DFT results

[evGW0] monoclinic Be2Ge2PSb3 (C2): computed band gap = 0.70 eV
[r2SCAN+rVV10 with independent particles and HSE06's gap, where absorption reaches 1 per μm] monoclinic Cu2Ga2SSe3 (C2), gap: HSE06, wavelength: 589, thickness: 500: photon energy at which absorption reaches 1 per μm = 1.71 eV
[r2SCAN's bands fitted to HSE06's (without spin-orbit coupling)] Bi2Te2Se (R-3m), temperature: 600, bands: hse06, carriers: electrons, doping: 19: band gap of the bands used, in HSE06 = 0.38 eV
[r²SCAN] triclinic Ba2O18Ru7 (P-1): volume = 12.1 Å³ per atom
[rev-vdW-DF2] Sr2In2S5 (P-3m1): net magnetic moment = 0.00 μB per atom
[Boltzmann equation in the hybrid HSE06] tetragonal EuKNaNbO5 (P4/nmm) (remark: without scattering by spins): ratio of the best direction's lattice thermal conductivity to the worst's at 300 K by the Boltzmann equation in HSE06 = 1.53, lattice thermal conductivity in its worst direction at 300 K by the Boltzmann equation in HSE06 = 2.17 W/(m K), mean lattice thermal conductivity in HSE06 at 300 K = 2.94 W/(m K)
[a learned potential, harmonic, on a structure that the potential relaxed and DFT didn't] rhombohedral Pd2Y3 (R-3): lowest optical phonon at Γ (negative if imaginary) by a learned potential = 64 cm⁻¹, highest phonon at Γ without the LO shift by a learned potential = 171 cm⁻¹, lowest phonon among the waves that double the cell (negative if imaginary) by a learned potential = 35 cm⁻¹, most imaginary phonon (negative, or 0 if there is none) by a learned potential = 0 cm⁻¹, top of the phonon spectrum by a learned potential = 173 cm⁻¹, mean phonon frequency by a learned potential = 108 cm⁻¹
[r²SCAN] rhombohedral ScTe8Zr4 (R-3m): net magnetic moment = 0.00 μB per atom
[r2SCAN+rVV10] tetragonal Gd2PtRu (P4/mmm): net magnetic moment = 3.50 μB per atom
[HSE06+D3] orthorhombic BiClSe (Pnma): formation energy = -0.74 eV per atom
[r2SCAN+rVV10] tetragonal PbSn4Te5(001) surface (I4/mmm): surface energy = 0.34 J/m²
[r²SCAN] ZrGeSi (Cmcm): formation energy = -0.65 eV per atom
[r²SCAN] Ta2MnAl3 (R-3m), (11-23) surface: surface energy = 2.23 J/m²
[r²SCAN] In2TeO6 (P321): computed least direct gap = 2.06 eV
[r²SCAN] orthorhombic B4CrHf (Cmmm): volume = 8.9 Å³ per atom
[HSE06] tetragonal GeMgP2 (I-42d), temperature: 100: lattice thermal conductivity along c at 100 K by the Boltzmann equation in HSE06 = 118.37 W/(m K)
[r²SCAN] monoclinic FO4Sb3 (P2/c): formation energy = -1.58 eV per atom
[an optimally tuned hybrid (PBE-based, with a spin-orbit correction)] rhombohedral GaMg2O6Sb (R3): computed excess of the least direct gap over the band gap, by the optimally tuned hybrid = 0.18 eV
[Boltzmann equation in the hybrid HSE06] MgP2 (Pna21): share of the lattice thermal conductivity that is tunnelling between modes at 300 K by the Boltzmann equation in HSE06 = 0.87 %, ratio of the best direction's lattice thermal conductivity to the worst's at 300 K by the Boltzmann equation in HSE06 = 1.38, lattice thermal conductivity in its worst direction at 300 K by the Boltzmann equation in HSE06 = 11.73 W/(m K), mean width of the phonons, as a share of their frequency, at 300 K by the Boltzmann equation in HSE06 = 0.87 %, mean lattice thermal conductivity at 300 K by the Boltzmann equation in HSE06 = 13.66 W/(m K), mean lattice thermal conductivity in HSE06 at 300 K in grains of 20 nm = 3 W/(m K)
[HSE06] monoclinic MgO10P2Ti2 (P21/c): net magnetic moment = 0.00 μB per atom
[HSE06] tetragonal FeIrO4 (I41md), temperature: 300: share of the heat-carrying phonons' scattering that is by four-phonon collisions at 300 K by the Boltzmann equation in HSE06 = 3.6 %, free path beyond which half of the heat is carried at 300 K by the Boltzmann equation in HSE06 = 69.0 nm
[r2SCANh] Ba8ZrTi7O24 (I4mm): volume = 13.1 Å³ per atom
[HSE06] Ca2BiH (P4/nmm): formation energy = -0.88 eV per atom
[r²SCAN] MnGaGe (P4/nmm), (001) surface: work function = 4.78 eV
[r2SCAN+rVV10] tetragonal ordered Mg0.5Zn0.5Se (P-4m2): lattice thermal conductivity in its best direction at 300 K by the Boltzmann equation in r2SCAN = 15.90 W/(m K)
[r²SCAN] ScSi2 (Cmmm), (170) surface: surface energy = 0.88 J/m²
[r²SCAN] orthorhombic B2CoMn2(131) surface (Cmmm): work function = 4.22 eV
[r²SCAN] Ni7PdSi8 (P-1), (20-1) surface, no spin: surface energy = 1.79 J/m²
[r²SCAN] Sr3Ga4Ge4 (C2/m): phonon-limited resistivity at 300 K along the best direction in r2SCAN, with any correction for spin-orbit coupling = 35.77 μΩ cm
[DD-RSH-CAM] tetragonal Ca3MgSe4 (P4/mmm): computed band gap by DD-RSH-CAM = 3.53 eV
[r²SCAN] HfAsTe (Immm) (remark: without scattering by electrons; metallic, and in good metals electrons carry most of the heat; the lattice part leaves out scattering by electrons, so may be too high): lattice thermal conductivity along a at 300 K by the Boltzmann equation in r2SCAN = 13.28 W/(m K), lattice thermal conductivity along b at 300 K by the Boltzmann equation in r2SCAN = 13.92 W/(m K), lattice thermal conductivity along c at 300 K by the Boltzmann equation in r2SCAN = 9.72 W/(m K), mean lattice thermal conductivity with one isotope of each element at 300 K by the Boltzmann equation in r2SCAN = 12.93 W/(m K), lattice thermal conductivity in its best direction at 300 K by the Boltzmann equation in r2SCAN = 13.92 W/(m K)
[r²SCAN] tetragonal CoNi8 (I4/mmm): density = 9.27 g/cm³, energy above competing phases = -1 meV/atom, cohesive energy = 4.67 eV/atom, states at Fermi level = 0.82 per eV per atom